DFT results

r2SCAN+rVV10 predicts that monoclinic CuIn2GeO6 [No. 15] has a ρ of 6.26 g/cm3, a signed distance to the hull of all other phases (positive above) of 28 meV/atom and an atomisation energy per atom of 4.72 eV atom⁻¹.

r²SCAN gives orthorhombic manganese diphosphide [No. 58] a magnetic moment per atom of 0.00 Bohr magnetons per atom.

r²SCAN gives hexagonal manganese arsenide [No. 194] a max. atomic moment of 4.06 μB, a μ_0M of 1.28 T, an absolute value of the spin polarization at E_F of 50 % and an energetic preference for ferromagnetism over the lowest-lying alternative ordering of 41 meV per magnetic atom. Experiment gives MnAs (NiAs type, P63/mmc) an ordered moment of 3.5 μB (powder, for Mn, 130 K, magnetic form factor extrapolated to zero scattering vector, neutron diffraction). Experiment gives MnAs (hexagonal, P63/mmc) a saturation magnetisation of 0.842 T.

r²SCAN gives the (331) surface of cubic TiCo2As [No. 225] a work function φ of 4.43 eV.

r²SCAN predicts that orthorhombic Sr3Nb2As4 [No. 62] has a ρ of 4.99 g/cm3, a signed distance to the hull of all other phases (positive above) of 137 meV/atom, an atomisation energy per atom of 4.27 eV atom⁻¹ and a D(E_F) of 0.22 per eV per atom.

r2SCAN+rVV10 gives monoclinic TiMn3RuP4 [No. 12] a ρ of 5.88 g/cm3, an atomisation energy per atom of 4.73 eV atom⁻¹ and a D(E_F) of 0.466 per eV per atom.

r²SCAN predicts that monoclinic Lu3CuO5 [No. 11] has a magnetic moment per atom of 0.00 Bohr magnetons per atom.

r2SCAN+U gives cubic Cu3Ti2Os2O12 [No. 201] a max. atomic moment of 1.21 μB and a μ_0M of 0.17 T.

r²SCAN predicts that orthorhombic Sr5CoP4 [No. 36] has a computed band gap E_g of 0.00 eV.

r²SCAN gives scottyite (BaCu2Si2O7) a computed band gap E_g of 1.81 eV.

r2SCAN+rVV10 predicts that CuCoAuSe3 [P3m1] has a formation enthalpy of -0.20 eV atom⁻¹.

r2SCAN+rVV10 gives monoclinic Ga2RuOS2 [No. 4] a cell volume per atom of 17.0 Å³/atom.